Simulation summary

CdMg5S6, (010) film, approximately 11 Å thick, {110} in cubic notation, with selenium replacing the outermost sulfur | HSE12s | electron affinity (EA): 3.44 eV
(11-20)-oriented Al3RhS6 surface in R-3, slab thickness = 12.0 Å | r2SCAN meta-GGA | electron affinity (EA): 5.72 eV
SnGeO4 in Pmmm, (001) surface, 9.8 Å film | HSE06 hybrid DFT | electron affinity (EA): 5.21 eV
(11-20)-oriented Cu2MgSe2 surface in R-3m, slab thickness = 15.7 Å | optB86b-vdW | electron affinity (EA): 4.64 eV
(11-20)-oriented AlGa3P2Sb2 surface in P3m1, slab thickness = 10.2 Å | rMS-RPBEl | electron affinity (EA): 3.75 eV
(001)-oriented TcSrO3 surface in C2/m, slab thickness = 8.2 Å | r2SCAN meta-GGA | electron affinity (EA): 3.81 eV
HPbOI in C2/m, sheet, 3-layer | rVV10 | electron affinity (EA): 3.90 eV
BaMgO2 in Pnma, (001) surface, 12.0 Å film | sX-LDA | electron affinity (EA): 1.91 eV
MgV2Cl6 in C2/m, sheet, 2 layers | HSE12 (remark: not the ground state) | electron affinity (EA): 2.01 eV
IrF3 in R-3c, (11-20) surface, 12.4 Å film | HISS+SOC | electron affinity (EA): 5.19 eV
(11-20)-oriented GaIn3As4 surface in P3m1, slab thickness = 10.5 Å | r²SCAN+D4 | electron affinity (EA): 4.01 eV
BeZn3SeTe3 in Cm, (010) surface, 6.2 Å film | PBEsol+D3(BJ) | electron affinity (EA): 3.36 eV
La2GaN3 in C2/c, (001) surface, 17.8 Å film | HISS | electron affinity (EA): 1.79 eV
Ga2HgSe2, (010) film, ~9 Å thick ({11-20} of the parent hexagonal lattice) | DFT-LDA | electron affinity (EA): 4.36 eV
Hf2S3Se in Pm, sheet, 2-layer | r²SCAN+D3(BJ) | electron affinity (EA): 5.07 eV
(010)-oriented Na3BrI2 surface in Immm, slab thickness = 9.4 Å | DFT (PBEsol) | electron affinity (EA): 2.21 eV
(001)-oriented InSc3N4 surface in Pmmn, slab thickness = 12.7 Å | HSE06 hybrid DFT | electron affinity (EA): 3.97 eV
(11-20)-oriented Ga4ZnAs4S surface in R3m, slab thickness = 7.9 Å | HSE06 hybrid DFT | electron affinity (EA): 3.69 eV
Pt2HfS3Se3, Te_S center (site 2 of 3) in a sheet, substitution level 1/9 | HSE12s | electron affinity (EA): 4.37 eV
(110)-oriented ZnMg2S2Se surface in Cmc21, slab thickness = 12.0 Å | r2SCAN meta-GGA | electron affinity (EA): 3.12 eV
(110)-oriented Zn2Cs2STe2 surface in C2/m, slab thickness = 8.2 Å | HSE06 hybrid DFT | electron affinity (EA): 1.33 eV
W2S3Te in C2/m, sheet, 3-layer | BEEF-vdW (remark: doubtful) | electron affinity (EA): 4.70 eV
(11-20)-oriented BiZnFr surface in P-6m2, slab thickness = 9.4 Å | optPBE-vdW | electron affinity (EA): 2.94 eV
(001)-oriented MnSbSe2Br surface in Pnma, slab thickness = 12.7 Å | DFT (PBEsol) (remark: not the ground state) | electron affinity (EA): 4.26 eV